At the PBEsol ΔSCF on r²SCAN+rVV10 geometries level, an O atom (in CHO2; bonded to C, and to Hf of the surface; one of 2 alike) of reacted HCOOH (split into CHO2 (on Hf) and H (on O)) on bare m-HfO2(-111) surface (adsorption density 0.76 nm⁻²) (remark: its lab check passed, but had no case like this; other products may be lower) shows an O 1s binding energy (referenced to the vacuum level of the adsorbate-free surface, calibrated to one measured line) of 537.76 eV and an oxygen 1s core-electron binding energy shift (ΔCEBE) from the same level in the substrate of 2.10 eV. According to rev-vdW-DF2, atomic O adsorbed on Rh(111) precovered with 6.0 CH3C per nm² (1.01 nm² cell) has a Bader charge on the adsorbate (net) of -0.77 e, a work function change upon adsorption, ΔΦ of 0.05 eV and a highest harmonic vibrational frequency of the adsorbate of 489 cm^-1. According to scalar-relativistic r²SCAN, an isolated Ca⁰–Cr⁰ atom pair (for the lowest-energy unrestricted determinant found) has a spin-squared expectation value ⟨S²⟩ at 0.5 Å of 0.00, a spin-squared expectation value ⟨S²⟩ at 0.6 Å of 0.00, a spin-squared expectation value ⟨S²⟩ at 0.7 Å of 0.00, a spin-squared expectation value ⟨S²⟩ at 0.8 Å of 0.00, a spin-squared expectation value ⟨S²⟩ at 0.9 Å of 2.01 and a spin-squared expectation value ⟨S²⟩ at 1 Å of 2.00. According to r²SCAN + Landauer transport, the Σ67 (337)[1-10] symmetric tilt grain boundary in rock-salt TiN (remark: this method missed its lab check on pure metals' clean boundaries) has a specific resistance of 1.68 fΩ m², a 1 − T̄ (T̄ = mean electron transmission probability) of 68.0 % and a Landauer conductance per unit cross-sectional area of 0.4051 ×10¹⁵ S/m². According to ωB97M-V/SMD//B3LYP-D4, HF + GeH(OH)(GeH3)2 → H2 + GeF(OH)(GeH3)2 (in water) (purely implicit solvation in pure water, undissociated molecules at 1 M) (remark: checked against only a few measurements; the continuum hydrates HF too weakly) has a reaction Gibbs energy Δ_rG at 25 °C of -52.0 kJ/mol and an electronic reaction energy ΔE of -48.3 kJ/mol. At the ωB97M(2)//PBE0-D3(BJ) level, the gas-phase reaction Al(vinyl)3 → AlH(vinyl)2 + C2H2 (remark: not checked against measurements) shows a reaction enthalpy at 298 K of 176.6 kJ/mol. According to r2SCAN meta-GGA, interstitial O in amorphous In-Ga-Zn oxide (In:Ga:Zn = 2:1:2) (at a site where it rests at charge 0 as a peroxide ion, with O bonded to Zn at 1.95 Å, In at 2.14 Å, and O bonded to In at 2.17 Å, In at 2.34 Å) (remark: a learned potential made the glass; not checked against measurements, and a related check on crystals missed; a single hole may be bound too weakly; one site in one model) has a correlation energy U including structural relaxation of -0.55 eV. At the r²SCAN+SOC + Boltzmann transport with a constant mean free path level, Au5Sn in R32 (r2SCAN structure) (remark: the same calculation in r2SCAN missed its lab check; the mean Hall coefficient's sign depends on the scattering that is assumed) shows an ordinary Hall coefficient R_0 at 295 K in a weak field parallel to a (negative for electron-like carriers) of 0.708 ×10⁻¹⁰ m³/C, an ordinary weak-field Hall coefficient at 295 K with the field along the c axis (negative for electron-like carriers) of 0.036 ×10⁻¹⁰ m³/C and a low-field ordinary Hall constant at 295 K, averaged over field directions (positive if hole-like) of 0.484 ×10⁻¹⁰ m³/C. At the HSE06 on r²SCAN geometries level, an O atom (bonded to 1 In, 1 Ga and 2 Zn; 3.17 Å from the defect) at interstitial H (charge +1; as a hydroxyl; nearest metals Zn at 2.4 Å, In at 2.4 Å, Zn at 2.5 Å, Zn at 2.7 Å and Zn at 2.7 Å) in amorphous phase of In-Ga-Zn-O with 1:3:2 cation stoichiometry (remark: such values missed their lab check; a learned potential made the glass) shows a ¹⁷O quadrupole coupling constant (C_Q) of -3.98 MHz. At the PBEsol on r²SCAN geometries level, the model's 12 O atoms bonded to two Hf and one Pt in the monoclinic HfO2(010) in a stack of monoclinic HfO2(010) between Pt(111) electrodes (remark: atoms' shifts narrowly missed their lab check; one small model of the interface; the shift's zero is unsure by a few tenths of an eV) shows an initial-state ⟨ΔBE⟩ of O 1s vs. the monoclinic HfO2(010) average at 3–5.5 Å from the metal of 0.20 eV, a min. initial-state O 1s BE shift vs. the mean line in m-HfO2(010) at 3–5.5 Å from the metal of 0.08 eV and a maximum initial-state contribution to the O 1s chemical shift with respect to the average over monoclinic HfO2(010) sites 3 to 5.5 Å from the metal of 0.35 eV. At the r²SCAN+rVV10 level, a regular Hf-O bond near the interface of amorphous HfO2 on monolayer MoS2 (2.1 Å into the amorphous HfO2 from interface 1, total charge 0, reaction: Hf-O + H2 → Hf-H + H-O) (remark: one path at one site in one model; not checked against measurements) shows an E_TS − E_IS of 0.60 eV, a reverse activation energy of 0.16 eV and a reaction energy of 0.43 eV. According to HSE06 on r²SCAN geometries, In2O3 (cubic, Ia-3) with a substitutional Ge content of 9.5×10²⁰/cm³ (3.12% of In lattice sites) (charge-neutral periodic doping, site bonded to 6 oxygen atoms, cell fixed to the undoped r2SCAN lattice, dopant site symmetry -3, no spin-orbit interaction) (remark: not checked against measurements; another form is close in energy, and other methods may prefer it) has a free-electron count per dopant of 1. At the HSE06 on r²SCAN geometries level, an H atom (neighbours In at 1.89 Å (which has 5 O), In at 2.04 Å (5 O); nearest O at 2.42 and 2.49 Å) at interstitial H (charge -1; as H on metal; nearest metals In at 1.9 Å, In at 2.0 Å, Ga at 2.7 Å, Ga at 2.8 Å and Zn at 3.0 Å) in amorphous InGaZnO4 (cooled at 3 K/ps) (remark: such values missed their lab check, which had only other elements; a learned potential made the glass; usually not the lowest form at this charge) shows a ²H quadrupole coupling constant C_Q of 0.036 MHz and a η (EFG) of 0.68. At the PW6B95-D3(BJ)//ωB97X-D3(BJ) (ωB97X-V for some structures) level, the gas-phase oxidative addition MoCp(CO)(NO) + SiH2Cl2 → MoH(SiHCl2)Cp(CO)(NO) (remark: the same calculation in ωB97M-V missed its lab check on transition metals' reaction enthalpies; the bond is only partly broken in the product) shows an enthalpy of reaction at 298 K of -171.8 kJ/mol. At the r²SCAN+rVV10 level, Pca2₁ Hf0.5Zr0.5O2 with 6.25% Sc on cation sites, compensated by vacancies on 1.56% of O sites (in-plane cell vectors of the polar phase's (001) plane scaled by -2% biaxial strain, own orientation of lowest energy, one special quasi-random Hf15Zr15Sc2O63 cell) (remark: not checked against measurements) shows a ΔE relative to the polar Pca2_1 film of -25.6 meV per formula unit. At the B3LYP-D4/C-PCM with no outer waters level, the aqueous species VF2(OH)(H2O)3⁺ (octahedral, S = 1/2) shows a highest harmonic frequency of 3817 cm^-1.